DFT (r2SCAN) gives K3IrO5 (Immm) a shear modulus of 25 GPa and a Young's modulus of 64 GPa.
DFT (r2SCAN) gives orthorhombic Ca1 Cu1 Ga1 (Pnma, No. 62) a formation energy of -0.38 eV per atom.
r2SCAN+U+rVV10 gives monoclinic O12 Si3 V2 Y2 (C2/c, No. 15) a theoretical band gap of 1.55 eV.
DFT (r2SCAN) gives CsNb5W4Si18N36 (Cm) (remark: the magnetic order is undecided) a magnetic moment of 0.02 μB per atom.
HSEsol predicts that triclinic Cd6 Mg11 Se30 Sn1 Zn12 (P1, No. 1) has a density of 4.66 g/cm³.
r2SCAN+rVV10 gives NASICON-type NaSn2(PO4)3 (R-3, No. 148) a magnetic moment of 0.00 μB per atom.
DFT (r2SCAN) gives the (110) surface of BeZnGe2As4 (I-4) a surface energy of 0.80 J/m².
r2SCAN+rVV10 gives tetragonal Al2 O6 Te1 (P4_2/mnm, No. 136) a magnetic moment of 0.00 μB per atom.
r2SCAN+rVV10 gives rhombohedral Se5 Te1 W3 (R3m, No. 160) a density of 9.24 g/cm³, an energy above competing phases of 24 meV/atom and a cohesive energy of 5.08 eV/atom.
hybrid DFT (HSE06) predicts that cubic Ba8 S7 (Fm-3m, No. 225) has a volume of 35.3 Å³ per atom.
DFT (r2SCAN) predicts that rhombohedral La2 Li1 Ni1 O6 (R-3, No. 148) has a largest atomic moment of 0.15 μB, a magnetisation of 0.11 T, a size of the spin polarisation at Fermi level of 98 % and a lead of parallel spins over the best other order of 7.2 meV per magnetic atom.
DFT (r2SCAN) gives the (001) surface of monoclinic B8 N8 O6 Ti3 (P2_1, No. 4) an ionization energy of 6.07 eV.